Simulation summary

| Crystal | Symmetry | System | Method | Remark | Result |
|---|---|---|---|---|---|
| GeBiSbTe₄ | P2/m | +3% equibiaxial strain in (100) | GGA-PBE | - | cell volume per atom 32 Å³ per atom |
| Nb₂CrN₃ | I4/mmm | - | GGA-PBE | not the ground state | cell volume per atom 10 Å³ per atom |
| Al₂GaAsSb₂ | Imm2 | at 6 gigapascals | PET-OMat-S (machine-learned potential) | - | softest optical mode frequency at q = 0 (negative if unstable) 50.95 cm⁻¹ |
| AlRuLa₂O₆ | P4/mmm | - | r²SCAN | doubtful | largest atomic spin magnetic moment 0.757 μ_B |
| ZnNaP | P4/nmm | uniaxially strained by +3% along [001] | GGA-PBEsol | doubtful | εs 18 |
| ordered W₀.₅Mo₀.₅O₃ | Amm2 | at 3 gigapascals | MACE-MPA-0 (machine-learned potential) | - | cell volume per atom 14 Å³ per atom |
| NbZrCN | P4/mmm | - | GGA-PBEsol | - | softest optical mode frequency at q = 0 (negative if unstable) 200.7 cm⁻¹ |
| ordered ZnSe₀.₇₅Te₀.₂₅ | Cm | - | MACE-MPA-0+D3(BJ) (machine-learned potential) | - | cell volume per atom 24 Å³ per atom |
| ZnPbSeTe | Fmmm | at 6 gigapascals | GGA-PBEsol | - | length of lattice vector a 7.264 angstrom; lattice parameter b 8.980 angstrom; unit cell dimension c 11.00 angstrom; density ρ 8.869 g cm⁻³; average nearest-neighbor distance 2.859 angstrom; shortest Pb–X distance (X in the first shell) 2.829 angstrom |
| BaSrHf2O6 | P4/mmm | -1% biaxial strain in the (001) plane | GGA-PBEsol | doubtful | harmonic average of the effective mass of holes over crystal directions 1.234 mₑ |
| RbCuAlN2 | P-4m2 | -0.5% biaxial strain in the (001) plane | MACE-MPA-0 (machine-learned potential) | - | energy relative to the unstrained structure 0.300 meV/atom; mean in-plane normal stress in the tension-positive convention -0.585 GPa |
| Na3CaYSe4 | P-43m | - | SevenNet-l3i5 (machine-learned potential) | - | softest optical mode frequency at q = 0 (negative if unstable) 38.96 cm⁻¹ |
| ordered RbBr₀.₅Cl₀.₅ | P4/mmm | - | PET-MAD-S 1.6 (machine-learned potential) | - | ΔHf -2.1 eV/atom |
| magnesium aluminium oxide spinel | Fd3̄m | -1% equibiaxial strain in (001) | GGA-PBEsol | - | energy relative to the unstrained structure 1.618 meV/atom; mean in-plane normal stress in the tension-positive convention -2.545 GPa |
| MoW3Se6Te2 | - | sheet, -1% uniaxial strain in its plane, at right angles to a shortest lattice vector | Stillinger-Weber (force field) | - | energy relative to the unstrained structure 1.110 meV/atom; uniaxial stress (tension positive) -1.100 N/m |
| SnZrPb₂O₆ | Amm2 | -1.5% equibiaxial strain in (100) | PET-OMAD-S (machine-learned potential) | - | cell volume per atom 14 Å³ per atom |
| TiCuRbN₂ | P4̄m2 | uniaxially strained by -1.5% along [100] | r²SCAN | - | theoretical electronic band gap 1.0 eV |
| GaInPSb | R3m | +3% [112̄0] uniaxial strain, lateral dimensions fixed | SevenNet-l3i5 (machine-learned potential) | - | energy relative to the unstrained structure 5.008 meV/atom; stress along the uniaxial loading direction (positive for tension) 1.849 GPa |
| AlBNSb | P6̄m2 | - | PBE+D3(BJ) | doubtful | G_VRH 42.91 GPa; Young's modulus (Voigt–Reuss–Hill average) 108.1 GPa; C11 332.4 GPa; C12 151.1 GPa; C13 11.99 GPa; C33 35.13 GPa |
| InAlO3 | C2/m | - | SevenNet-0 (machine-learned potential) | - | softest optical mode frequency at q = 0 (negative if unstable) -78.21 cm⁻¹ |
| Al₁₀Ni₃PtRh | Pm | - | GGA-PBEsol | - | ΔHf -0.5 eV/atom |
| ordered CdS₀.₅Te₀.₅ | P3m1 | - | Stillinger-Weber (force field) | without LO-TO splitting | maximum zone-center phonon frequency (no LO-TO splitting) 347 cm⁻¹ |
| ordered W₀.₂₅Mo₀.₇₅N | P6̄m2 | - | PET-OMAD-S (machine-learned potential) | - | cell volume per atom 10 Å³ per atom |
| ordered Sn₀.₅Ge₀.₅S | P4/mmm | - | PET-OMAD-S (machine-learned potential) | - | G_VRH 28.08 GPa; Young's modulus (Voigt–Reuss–Hill average) 74.06 GPa; C11 103.8 GPa; C12 78.96 GPa; C13 21.31 GPa; C33 161.7 GPa |